First-principles data

## HfZrPt2AlBi (space group I-4), +2% uniaxial strain along [001], other dimensions held
PET-OMAD-S+D3(BJ) (machine-learned potential) results
strain-induced change in total energy: 5.375 meV/atom
uniaxial normal stress (compression negative): 4.181 GPa